Simulation summary

## Ir1 Mo2 Re1 Ta4 [Pmmm]
vdW-DF3-opt1 results
remark: doubtful: it includes the strain energy of another functional's geometry
energy of formation: -0.38 eV per atom

## La2 Ru1 Si1 [R3m], (11-20) facet, 10.4 Å film
MVS results
work function: 2.93 eV

## Fe2 Ni5 Pt5 [C2/m], neutral Pt vacancy defect (Vac<sub>Pt</sub>) (next to 8 Ni and 4 Pt), 36-atom cell, from the pure elements
SOGGA results
remark: doubtful: it includes the strain energy of another functional's geometry
defect formation energy: 2.25 eV

## ScPd7As2 [I4/mmm]
PET-OMat-S (machine-learned potential) results
energy of formation: -0.59 eV per atom